Computed values

Compound & Space group & System & Functional & Remark & ¹⁹⁷Au Fermi contact term a_iso [MHz] & Axial hyperfine constant b of the ¹⁹⁷Au nucleus (where A∥ = a + 2b) [MHz] \\
\hline
4H-SiC & - & Au on the Si site (AuSi), 4H polytype, charge -1, spin 1, on the hexagonal site of Si, about Cs symmetry, nucleus: Au with 4 C at 2.13 to 2.14 Å, part of the defect and with the most spin & DD-PBE0 on HSE06 geometries & transition-metal guests' couplings missed their lab check; the ground state is unsure; the orbital term is left out, and may be large & -56.9 & -11.0 \\
c-Si & - & substitutional Au adjacent to vanadium at an interstitial site, charge 0, spin 1, about C3v symmetry, nucleus: Au with 4 Si at 2.34 to 2.44 Å and 1 V at 2.58 Å, part of the defect, 2.58 Å from the atom with the most spin & DD-PBE0 on HSE06 geometries & transition-metal guests' couplings missed their lab check & -13.4 & -1.06 \\
wurtzite GaN & P6_3mc, #186 & Au on the Ga site (AuGa), charge 0, spin 1, about Cs symmetry, nucleus: Au with 4 N at 2.12 to 2.20 Å, part of the defect and with the most spin & DD-PBE0 on HSE06 geometries & transition-metal guests' couplings missed their lab check; the ground state is unsure; the orbital term is left out, and may be large & -92.2 & -5.26 \\
zinc-blende Si0.5Ge0.5 & - & Au on the Si site (AuSi), an ordered alloy, charge +1, spin 1, about C1 symmetry, nucleus: Au with 4 Ge at 2.49 to 2.53 Å, part of the defect and with the most spin & HSE06 hybrid DFT & transition-metal guests' couplings missed their lab check; the ground state is unsure; the orbital term is left out, and may be large & -37.7 & -7.60 \\
argutite (GeO2) & - & Au on the Ge site (AuGe), charge -1, spin 1, about D2h symmetry, nucleus: Au with 6 O at 2.07 to 2.08 Å, part of the defect and with the most spin & r2SCAN on HSE06 geometries & transition-metal guests' couplings missed their lab check; the orbital term is left out, and may be large & -122 & -2.02 \\